Computed values

Formula, Space group, System, Functional, Remark, Formation energy [eV]
ordered Cd₀.₅Zn₀.₅S, "Pmm2, orthorhombic", "neutral O at an interstitial site (Oᵢ), 24-atom cell, from the pure elements", DFT-PBEsol, -, -0.07
ordered TaWS₀.₅Se₃.₅, "P3m1, trigonal", "neutral Ta vacancy (V_Ta) (site 1 of 2), 48-atom cell, from the pure elements", HSE06+D3(BJ), doubtful: it includes the strain energy of another functional's geometry, 4.73
Fe₂Zn₂OTe₃, "P222₁, orthorhombic", "neutral Fe vacancy (V_Fe), 32-atom cell, from the pure elements", DFT-PBEsol, -, -0.88
YMn₂Al₅, "I4/mmm, tetragonal", "neutral Mn vacancy (V_Mn), 32-atom cell, from the pure elements", MACE-MPA-0 (machine-learned potential), -, 0.94
La₂Zn₂In₃, "P2₁/m, monoclinic", "neutral La vacancy (V_La) (12-fold site), 28-atom cell, from the pure elements", DFT (r2SCAN), -, 3.70
Pt₂AgGa₂, "P4/mbm, tetragonal", "neutral Pt vacancy (V_Pt), 30-atom cell, from the pure elements", rev-vdW-DF2, doubtful: it includes the strain energy of another functional's geometry, 1.30
KAuHgS₂, "P1̄, triclinic", "neutral S vacancy (V_S) (site 1 of 2), 30-atom cell, from the pure elements", DFT-PBEsol, -, 1.38
NaCl-type HfC, -, "neutral Hf vacancy (V_Hf), 54-atom cell, C-rich", SevenNet-0 (machine-learned potential), doubtful: the cell's symmetry or starting geometry may have kept it from a lower structure, 5.44
MgScSe2, P-3m1, "neutral Se interstitial, 36-atom cell, from the pure elements", r²SCAN+D3(BJ), doubtful: it includes the strain energy of another functional's geometry, 1.15
ordered Rb₀.₅Na₀.₅MgP, "P4mm, tetragonal", "neutral Rb vacancy (V_Rb), 24-atom cell, from the pure elements", DFT (r2SCAN), -, 2.42
Ba2LiOsO6, Fm-3m, "neutral Ba vacancy, 40-atom cell, from the pure elements", TM, doubtful: it includes the strain energy of another functional's geometry, 7.11
SnGeSi4N8, Pm, "neutral Ge-on-Si antisite (site 1 of 4), 28-atom cell, from the pure elements", DFT (r2SCAN), -, 2.34
Pb8S5SeTe2, P2/m, "neutral Te-on-S antisite (site 3 of 3), 32-atom cell, from the pure elements", DFT-PBEsol, -, 0.34
Sc₅Ir₆Sn, "C2/m, monoclinic", "neutral Ir-on-Sc antisite (Ir_Sc) (site 2 of 3), 24-atom cell, from the pure elements", optB88-vdW, doubtful: it includes the strain energy of another functional's geometry, 3.30
alpha-BaZrP₂O₈, -, "neutral O vacancy (V_O) (site 1 of 3), 36-atom cell, from the pure elements", DFT-PBEsol, -, 4.72
RuCu₃Zn₄, "P4/mmm, tetragonal", "neutral Cu-on-Ru antisite (Cu_Ru), 32-atom cell, from the pure elements", DFT (r2SCAN), -, 0.13
LiScPb₂O₆, "R3, rhombohedral", "neutral Li vacancy (V_Li), 40-atom cell, from the pure elements", MACE-MPA-0 (machine-learned potential), -, 4.44
CuIn₂S₂Se₂, "C2, monoclinic", "neutral S vacancy (V_S), 35-atom cell, from the pure elements", DFT (LDA), doubtful: it includes the strain energy of another functional's geometry, 1.27
ordered Sn₀.₅Ge₀.₂₅Si₀.₂₅, "Cm, monoclinic", "neutral Sn vacancy (V_Sn) (next to 3 Ge and 1 Sn), 24-atom cell, from the pure elements", DFT-PBEsol, -, 2.20
Ga₆AlSb₇, "R3, rhombohedral", "neutral Al-on-Ga antisite (Al_Ga) (site 2 of 2), 28-atom cell, from the pure elements", PET-OMat-S (machine-learned potential), -, 0.00
Bi₃Sb₃Se₂Te₇, "P1, triclinic", "neutral native Se interstitial (Seᵢ), 30-atom cell, from the pure elements", r²SCAN+rVV10, -, 0.96
Sc₆O₅, "C2/m, monoclinic", "neutral Sc vacancy (V_Sc) (site 1 of 2), 33-atom cell, O-rich", DFT (r2SCAN), -, -4.69
Sn2SSeTe2, C2/m, "neutral Se-on-Sn antisite (next to 2 S, 2 Se and 2 Te), 36-atom cell, from the pure elements", DFT-PBEsol, -, 1.38
LiNbO3-type ZnPbO₃, "R3c, rhombohedral", "neutral Zn vacancy (V_Zn), 40-atom cell, from the pure elements", DFT (r2SCAN), -, 6.10